{"formula": "Hf3Fe2Zn", "sg": "P4/mmm, no. 123", "xc": "r2SCAN meta-GGA", "DOS at E_F with SOC [per eV per atom]": 0.50, "cohesive energy E_c including the spin-orbit interaction [eV per atom]": 4.98}
{"formula": "ordered HgTe0.8Se0.2", "sg": "R3m, no. 160", "xc": "r2SCAN+rVV10", "enthalpy of formation [eV per atom]": -0.17}